orthorhombic Mg4Mn4Sn2SiGe (space group Imm2) was studied in PBEsol, where its energy of mixing ΔE_mix (reference states: Mg4Mn4Si3Ge and Mg4Mn4Sn3Ge, both in space group I4mm) equals 20.20 meV per atom, its Voigt-Reuss-Hill Poisson ratio ν_VRH equals 0.280, its longitudinal wave speed c_L in a polycrystal equals 5.056 km/s, its transverse elastic wave velocity in the polycrystal equals 2.796 km/s and its elastic-constant Debye temperature T_D equals 359.7 K.